{"compound": "trigonal Sn4Au2NiPd", "space_group": "P-3m1", "system": "(0001) biaxial strain, ε = -1.2%", "method": "MACE-MPA-0 (machine-learned potential)", "average volume per atom [Å3/atom]": 21.0}
{"compound": "rhombohedral NbTaLi2O6", "space_group": "R3", "system": "(0001) biaxial strain, ε = +1%", "method": "SevenNet-0 (machine-learned potential)", "average volume per atom [Å3/atom]": 11.1}
{"compound": "orthorhombic Ti2ZrPb3O9", "space_group": "Pmm2", "system": "ε_[100] = -0.75%, uniaxial", "method": "GGA-PBEsol", "average volume per atom [Å3/atom]": 13.3}
{"compound": "tetragonal SiWO5", "space_group": "I4mm", "method": "GGA-PBE", "average volume per atom [Å3/atom]": 15.1}
{"compound": "ZrWN2", "space_group": "R-3m", "method": "PET-OMAD-S (machine-learned potential)", "average volume per atom [Å3/atom]": 10.7}
{"compound": "antifluorite dicalcium silicide", "method": "GGA-PBE", "average volume per atom [Å3/atom]": 30.6}
{"compound": "cubic PtKCsF6", "space_group": "F-43m", "method": "PET-MAD-S 1.6 (machine-learned potential)", "average volume per atom [Å3/atom]": 18.4}
{"compound": "orthorhombic Hf2ScKO6", "space_group": "Amm2", "method": "GGA-PBEsol", "average volume per atom [Å3/atom]": 13.5}